Within r2SCAN-D4/SMD//B3LYP-D4, the aqueous etch step in which OH⁻ breaks the Si-O bond of the Si(CH2CH2CF3)(CH3)2-OSiH3 cluster (a model for a silylated oxide or low-k layer) (3 further explicit waters, etchant at 1 mol/L, associative path) (remark: this method missed its lab check; the change with temperature is unreliable) is found to have a log10 of the Eyring rate per bond in s⁻¹ (80 °C, 1 mol/L of etchant) of 0.7.